DFT results

RPBE//rev-vdW-DF2 run on *AlI3 + *NiCl2 → *AlClI3 + *NiCl on Al-terminated Ni2Al3(10-11) (remark: this method puts whole depositions too far uphill; an adsorbate has partly split) finished: reaction energy for separately adsorbed reactants and products = 0.55 eV
optB88-vdW//rev-vdW-DF2 run on CHCHCCHCHCHCO* → CHCHCHCCHCH* + CO* on Rh(100) (remark: not checked against measurements) finished: reaction energy for separately adsorbed reactants and products = -0.32 eV
PBE0-D3(BJ) on r²SCAN+rVV10 geometries run on amorphous SiOCN with 11% H (modelled as Si40O40N18C10H14), reaction Si-O + CH3OH → Si-OCH3 + H-O of one molecule with one Si-O bond, mean over 3 typical bonds (remark: the same calculation in r2SCAN+rVV10 missed its lab check on reaction energies; the glass is a bond-switching model; at some sites the attacked bond doesn't fully break) finished: E(product) − E(empty glass) − E(free molecule) = 1.45 eV
r²SCAN+rVV10//rev-vdW-DF2 run on CH2NC* → CH2* + CN* on Ni/Si-terminated NiSi(111) (remark: not checked against measurements) finished: reaction energy for separately adsorbed reactants and products = -0.40 eV
rev-vdW-DF2 run on reaction Al(N(CH3)2)I2* → AlI2* + N(CH3)2* on Al/Cu-terminated θ-CuAl2(101) (remark: this method puts whole depositions too far uphill) finished: reaction energy for separately adsorbed reactants and products = 0.40 eV
HSE06-D3(BJ)//r²SCAN+rVV10 run on unpassivated clean InP(110) surface, reaction CBr4(g) → CBr3* + Br* (dissociative adsorption; CBr3 goes to the P atom and Br to the In atom) at two top atoms that face each other across a trough (bare In and bare P), slab model with a 1.47 nm² lateral cell (remark: not checked against measurements; other bonds change too) finished: E(product) − E(separated reactants) = -2.23 eV
rev-vdW-DF2 on r²SCAN+rVV10 geometries run on amorphous LaAlO3, reaction La-O + CH3OH → La-OCH3 + H-O of one molecule with one La-O bond, at one 2.37 Å bond picked for a low product, with the attacked La bonded to 6 O, and the leaving O to 4 La at angles of 96°, 115° and 138° to the bond (remark: the same calculation in r2SCAN+rVV10 missed its lab check on reaction energies; a learned potential made the glass; other bonds change too; the search is unsure in glasses with a metal; the molecule splits at another bond first; the attacked bond doesn't fully break) finished: E(product) − E(empty glass) − E(free molecule) = -1.01 eV
RPBE//rev-vdW-DF2 run on the reaction Ti(CH3)Cl3* → TiCl3* + CH3* on Al-terminated Al3Ti(110) (remark: this method puts whole depositions too far uphill) finished: reaction energy for separately adsorbed reactants and products = 0.13 eV
optB88-vdW//rev-vdW-DF2 run on CH3C(CH2)(CH3)NH2* + O* -> CH3C(CH)(CH3)NH2* + OH* on W (110) (remark: not checked against measurements) finished: reaction energy for separately adsorbed reactants and products = 0.62 eV
HSE06-D3(BJ)//r²SCAN+rVV10 run on hexagonal La2O3(0001) hydroxylated to 10.0 OH/nm², reaction O-H* + O-Ta(NtBu)(NEt2)2* → (O)2Ta(NtBu)(NEt2)* + HNEt2 (later ligand exchange; following O-H* + Ta(NtBu)(NEt2)3 → O-Ta(NtBu)(NEt2)2* + HNEt2; the grafted Ta is bonded to one O and one OH of the surface), slab model with a 1.20 nm² lateral cell (remark: not checked against measurements; may be largely strain; other bonds change too) finished: ΔE to the non-interacting products (reaction energy) = 1.24 eV, E_rxn, adsorbed final state, no desorption = 0.22 eV, E_des of the gaseous product = 1.03 eV
r²SCAN+rVV10 run on ZnF2(110) slab with one more ZnF2 unit, ligand transfer F* + AlCl(CH3)2 → Cl* + AlF(CH3)2, which hands Cl to the added Zn atom (originally bonded to 5 F), periodic surface cell, 1.65 nm² in area (remark: not checked against measurements; the product has a lower form) finished: overall reaction energy, separated reactants to separated products = -0.19 eV, desorption energy (E_des) of the gas-phase product = 2.24 eV
rev-vdW-DF2 run on the reaction SiH3CH3* → SiH2CH3* + H* on Co/Si-terminated CoSi(100) precovered with 1.3 iPr-amd per nm², 1.56 nm² cell, iPr-amd: N,N'-diisopropylacetamidinate (remark: not checked against measurements; it may split as it lands) finished: reaction energy for separately adsorbed reactants and products = -0.45 eV
optB88-vdW//rev-vdW-DF2 run on the reaction N2H4* → 2 NH2* on Ru(0001) precovered with 1.3 dmpd per nm², 1.59 nm² cell, dmpd: 2,4-dimethylpentadienyl (remark: not checked against measurements) finished: reaction energy for separately adsorbed reactants and products = -1.73 eV
PBE0-D3(BJ) on r²SCAN+rVV10 geometries run on MgAl2O4 with an amorphous structure, reaction Al-O + HF → Al-F + H-O of one molecule with one Al-O bond, for cleavage of one 1.75 Å bond chosen for its low final-state energy, with attack on Al bound to 4 O and the leaving O bridging 2 Al and 1 Mg at 96° and 132° to the cleaved bond (remark: the same calculation in r2SCAN+rVV10 missed its lab check on reaction energies; a learned potential made the glass; other bonds change too; the search is unsure in glasses with a metal; the molecule falls apart with no barrier; the attacked bond doesn't fully break; includes a lasting rearrangement of the glass) finished: E(product) − E(empty glass) − E(free molecule) = -2.06 eV
r²SCAN+rVV10//rev-vdW-DF2 run on surface step Al(CH3)2ClI* + ZrI3* → Zr(CH3)I3* + Al(CH3)ClI* at the Al-terminated (110) facet of D0_23-type ZrAl3 (remark: this method puts whole depositions too far uphill) finished: reaction energy for separately adsorbed reactants and products = -0.84 eV
RPBE//r²SCAN+rVV10 run on Si(111) with one Cl on each top Si atom, etch step (*Si)3SiCl + Br2(g) → (*Si)2SiBrCl + *SiBr (Br2 breaking the Si-Si back bond), periodic surface cell, 1.15 nm² in area (remark: not checked against measurements; an adsorbed atom ends beneath the surface) finished: energy change of reaction from isolated reactants to product, best site found = 3.84 eV
ωB97M-V//r²SCAN+rVV10 run on Si0.5Ge0.5(100) 2×1 with a single H bonded to each dimer atom, etch step F2(g) → 2 F (together on the site's own Si), with the surface's Ge-Si and Si-H parted, and Ge-H formed (the first reaction of F2 near the Si-Ge dimer bond of (*Ge)2(*GeH)SiH), near the site: one Ge atom starts bonded to H at 1.54, Si at 2.40, Si at 2.41, Si at 2.44 Å, 1.22 nm² cell (remark: not checked against measurements; one random arrangement of the alloy; other bonds change too) finished: energy of the product relative to the separated reactants = -7.42 eV
ωB97M-V//r²SCAN+rVV10 run on otherwise clean GaAs(110), reaction AsH3(g) + CH3* → AsH2* + CH4(g) (exchange with a surface group; the molecule's H atom bonds to the surface group's C atom, and the rest of the molecule stays on the surface) at a surface Ga atom, a neighbouring As bears H, 1.35 nm² cell (remark: not checked against measurements) finished: reaction energy ΔE, separated reactants → separated products = -0.87 eV, energy of reaction from isolated reactants to adsorbed products, before any product desorbs = -1.14 eV
RPBE//rev-vdW-DF2 run on elementary step AlHCl* → AlH* + Cl* at the Al/Ru-terminated (110) surface of RuAl (remark: this method puts whole depositions too far uphill) finished: reaction energy for separately adsorbed reactants and products = 1.04 eV
r²SCAN+rVV10//rev-vdW-DF2 run on reaction SiN(CH3)2* → N(CH3)2* + Si* on Sc/Si-terminated ScSi(010) (axes c < a < b) (remark: not checked against measurements) finished: reaction energy for separately adsorbed reactants and products = -0.54 eV
rev-vdW-DF2 run on dissociation of adsorbed Si2H6 into adsorbed SiH3SiH2 and H on O-covered, Si-terminated tetragonal WSi2(112) (12.9 O nm⁻²), slab area 1.24 × 10⁻¹⁴ cm² per cell (remark: not checked against measurements; the surface itself rearranges; may include a further rebuilding of the surface) finished: reaction energy for separately adsorbed reactants and products = -0.19 eV
rev-vdW-DF2//r²SCAN+rVV10 run on amorphous SiO2 surface with 4.1 OH groups per square nanometer, reaction O-H* + O-P(NMe2)2* → (O)2P(NMe2)* + HNMe2 (later ligand exchange; following O-H* + P(NMe2)3 → O-P(NMe2)2* + HNMe2; the grafted P is bonded to one O of the surface), simulation box cross-sectional area: 1.45 nm2 (remark: not checked against measurements; one patch of a glass that a learned potential made) finished: energy of reaction including desorption of the gaseous product = 0.44 eV, reaction energy to the bound products, pre-desorption = -0.43 eV, desorption energy E_des of the gaseous product = 0.88 eV
RPBE//rev-vdW-DF2 run on SiH2I* dissociation to SiHI* + H* over Si-terminated HfSi(210) (lattice constants b < c < a) (remark: not checked against measurements) finished: reaction energy for separately adsorbed reactants and products = 0.18 eV
rev-vdW-DF2 run on the reaction SiH3Cl* → SiH2Cl* + H* on Si-terminated tetragonal MoSi2(112) precovered with 19.4 Mo per nm², 1.24 nm² cell (remark: not checked against measurements; an adsorbed state may be short-lived; it may split as it lands) finished: reaction energy for separately adsorbed reactants and products = -2.29 eV
optB88-vdW//rev-vdW-DF2 run on elementary step C2H4* → CH2CH* + H* at the Si/Ti-terminated (0001) surface of Ti5Si3 (remark: not checked against measurements; the program warned about an electronic state) finished: reaction energy for separately adsorbed reactants and products = -0.98 eV
r²SCAN+rVV10 run on otherwise H-covered diamond(001)-2×1, reaction F* + H* → HF(g) (recombinative desorption) at the two atoms of one dimer (C-F and C-H), 1.01 nm² cell (remark: not checked against measurements) finished: ΔE to the non-interacting products (reaction energy) = 3.18 eV, E_rxn, adsorbed final state, no desorption = 2.69 eV, E_des of the gaseous product = 0.49 eV
rev-vdW-DF2 run on CNC(CH3)NC(ads) → CNC(CH2)NC(ads) + H(ads) on the Ni(111) surface (remark: not checked against measurements) finished: reaction energy for separately adsorbed reactants and products = 0.64 eV
RPBE//rev-vdW-DF2 run on reaction AlCl* + H* → Al* + HCl* on Al/Cu-terminated η2-CuAl(001) (axes b < c < a) (remark: this method puts whole depositions too far uphill) finished: reaction energy for separately adsorbed reactants and products = 1.46 eV
HSE06-D3(BJ)//r²SCAN+rVV10 run on bare α-Al2O3(0001), reaction WCl5 → WCl4* + Cl* (dissociative adsorption), simulation box cross-sectional area: 1.37 nm2 (remark: not checked against measurements) finished: E(product) − E(separated reactants) = -3.49 eV, ΔE from isolated reactants to the product in its lowest-energy configuration found = -3.98 eV
ωB97M-V//r²SCAN+rVV10 run on MgF2(110), ligand transfer F* + Al(CH3)3 → CH3* + AlF(CH3)2, which hands CH3 to a top Mg atom (originally bonded to 5 F; already with 1 CH3 in place of as many F), 1.58 nm² cell (remark: not checked against measurements; a state may be metastable) finished: reaction energy ΔE = E(separated products) − E(separated reactants), lowest-energy surface structure found = 1.42 eV
optB88-vdW//rev-vdW-DF2 run on the reaction MoH2(Cp)* → MoH(Cp)* + H* on Si-terminated Mo5Si3(110) (remark: this method puts whole depositions too far uphill) finished: reaction energy for separately adsorbed reactants and products = -0.34 eV
RPBE//r²SCAN+rVV10 run on clean Si0.75Ge0.25(001)-2×1, strained to the lattice of Si (−1.0%), reaction Pb (adatom) + Si (top layer) → Pb (top layer) + Si (adatom) (an adatom's exchange into the top layer), 2.36 nm² cell (remark: not checked against measurements; one random arrangement of the alloy) finished: energy of the products relative to the reactants = 0.39 eV